In₂TeSe (space group P6₃mc), free-standing 2D crystal, 1L by DFT-LDA => cleavage energy 0.16 J/m²
tolbachite (copper dichloride), free-standing 2D crystal, 2L by SevenNet-0+D3(BJ) (machine-learned potential) => cleavage energy 0.21 J/m²
GeSb₂Se₄ (space group R3m), free-standing 2D crystal, 1L by rev-vdW-DF2 => cleavage energy 0.39 J/m²
Ga₆SeS₅ (space group Cm), free-standing 2D crystal, 1L by PBE+D3(BJ) => cleavage energy 0.29 J/m²
Re₃Se₄Cl (space group P1̄), free-standing 2D crystal, 2L by PBE+D3(BJ) => cleavage energy 0.45 J/m²
germanium monophosphide (space group C2/m), free-standing 2D crystal, 2L by PET-OMAD-S+D3(BJ) (machine-learned potential) => cleavage energy 0.87 J/m²
1T-VS2 (space group P-3m1), sheet, 2 layers by DFT-LDA => cleavage energy 0.33 J/m²
zirconium titanium tin sulfide (ZrTiSn₂S₈) (space group P2), free-standing 2D crystal, 1L by DFT-LDA => cleavage energy 0.25 J/m²